At the HSE06 with spin–orbit coupling level, wide sample 3 of the a-Ti0.50(Si,Ge)0.50/Si0.5Ge0.5 contact stack with P in place of Si in the film (site 21, coordination shell of 6 Ti, 1 Ge and 1 Si) shows a segregation energy from the bulk of -0.91 eV and a shift of the electron barrier of -0.007 eV.